Computed values

Within r2SCAN+rVV10, ditantalum boride (101) on top of zirconium carbide (100) is found to have a work of separation of 3.62 J m-2, a shortest distance across the interface of 2.08 angstrom and a work function difference (Ta2B minus ZrC) of -0.476 eV.
Within r2SCAN+rVV10, TiIr3(110) on top of tin dioxide (100), fit 2 (remark: this method failed a lab check: work of separation) is found to have a work of separation of 2.66 J m-2.
Within r2SCAN+rVV10 with HSE06 band edges, a tantalum disilicide (10-11)/gallium fluoride (01-12) stack, fit 2 (remark: this method failed a lab check: a barrier's change between two metals on one substrate) is found to have a Schottky barrier height for electrons of 0.637 eV and a Schottky barrier height for holes of 7.13 eV.
Within r2SCAN+rVV10, copper dialuminide (101) on top of vanadium dihydride (111) is found to have a work of separation of 1.89 J m-2, a shortest distance across the interface of 1.72 angstrom and a work function difference (CuAl2 minus VH2) of 0.155 eV.
silver(111) on top of titanium dioxide (100) [P4_2/mnm] was studied in r2SCAN+rVV10, where its shortest distance across the interface equals 2.42 angstrom and its interface dipole Δ equals -0.813 eV.
nickel(111) on top of tantalum hemicarbide (0001) was studied in r2SCAN+rVV10, where its work of separation equals 5.68 J m-2, its shortest distance across the interface equals 2.43 angstrom and its work function difference (Ni minus Ta2C) equals 0.128 eV.
yttrium phosphide (100) on top of silver chloride (100) was studied in r2SCAN+rVV10, where its shortest distance across the interface equals 2.46 angstrom and its interface dipole Δ equals -0.126 eV.
Within r2SCAN+rVV10 with HSE06 band edges, barium oxide (100) on AlInN2(010) [wurtzite (10-10)], fit 2 is found to have a valence band step from AlInN2 to BaO of -0.371 eV and a conduction band step from AlInN2 to BaO of 0.341 eV.